formula	symmetry	system	functional	remark	maximum phonon energy [meV]
tetragonal NdAg2Si2	I4/mmm, no. 139	-	r2SCAN	-	56
MgCuAl2	Cmcm	-	r2SCAN	-	42
2H-Ag	-	-	r2SCAN	-	20
MgZrBi	P4/nmm	-	PBEsol+SOC	-	30
Sr2MgZn7	P-4m2	-	r2SCAN	-	30
tetragonal YCu2Si2	I4/mmm, no. 139	-	r2SCAN	-	56
HgO	P3221	holes	PBEsol on HSE06 bands+SOC	-	76
orthorhombic HfZnGaAl	Pmmm, no. 47	-	r2SCAN	-	41
Sn3Ge	P-4m2	-	PBEsol+SOC	-	26
BaSn	Cmcm	-	PBEsol+SOC	-	18
tetragonal KCu4S3	P4/mmm, no. 123	-	r2SCAN	-	38
B2 CaPd	-	-	r2SCAN	-	29
rhombohedral MoB3	R-3m, no. 166	-	r2SCAN	-	120
orthorhombic Al5Ge	Cmmm, no. 65	-	r2SCAN	-	41
hexagonal BaPt5	P6/mmm, no. 191	-	r2SCAN	-	26
tetragonal GeS2	I-42d, no. 122	hole transport	PBEsol on HSE06 bands+SOC	The power factor isn't converged with the carriers' mesh of wavevectors	52